First-principles data

Calculations on a (001)-oriented anatase HfO2 surface (10.5 Å thin film) with PBEsol yield an ionization potential (IP) of 5.94 eV.

With LDA, we obtain for the (100) surface of Ag2HgSiTe4 (space group I-42m) (9.3 Å film) an ionization potential (IP) of 5.34 eV.

Calculations on a slab model of the (11-20) surface of ordered Mg0.5Zn0.5Se (thickness ≈ 8 Å, indexed as {110} in the underlying cubic cell) with PBEsol yield an ionization potential (IP) of 5.99 eV.

Calculations on a slab model of the (10-10) surface of ZnTe (around 7 Å in thickness) with PBE yield an ionization potential (IP) of 5.16 eV.

Calculations on a slab model of the (0001) surface of Si3N4 (around 7 angstroms thick, outermost nitrogen swapped out for phosphorus) with LDA yield an ionization potential (IP) of 6.03 eV.

With PBEsol, we obtain for a sheet of Bi2OS2 an ionization potential (IP) of 5.06 eV.

With PBE+D3(BJ), we obtain for a 2D sheet of ordered W0.5Mo0.5S2 (space group Cm) (thickness of 2 layers) (remark: doubtful) an ionization potential (IP) of 5.37 eV.

As measured, SnO2 (P42/mnm) has an ionisation energy of 7.9 eV. With r2SCAN, we obtain for the (001) surface of alpha-PbO2-type SnO2 (space group Pbcn) (7.9 Å film) an ionization potential (IP) of 7.60 eV.

With AM05, we obtain for the (110) surface of ZrNF (space group F-43m) (9.1 Å film) an ionization potential (IP) of 4.59 eV.

With HSE06, we obtain for a sheet of InS an ionization potential (IP) of 6.87 eV.

With PBEsol, we obtain for a slab model of the (100) surface of ordered Hf0.5Ti0.5O2 (≈12-Å-thick layer with the outermost O substituted by Te, indices in the ordered crystal's lattice basis) an ionization potential (IP) of 5.14 eV.

Calculations on a (010)-oriented LaCu2InO4 surface (space group C2/m) (3.6 Å thin film) with PBE yield an ionization potential (IP) of 4.92 eV.

With AM05, we obtain for a (11-20)-oriented SbAs surface (space group R3m) (8.1 Å thin film) an ionization potential (IP) of 4.40 eV.

Calculations on a (110)-oriented TiSnSe4 surface (space group Imma) (7.8 Å thin film) with r2SCAN yield an ionization potential (IP) of 5.95 eV.

Calculations on P_C in a sheet of C (1 out of 32) with HSE06 yield an ionization potential (IP) of 4.77 eV.

With r2SCAN, we obtain for the (11-20) surface of TiS (space group P-6m2) (6.4 Å film) an ionization potential (IP) of 3.70 eV.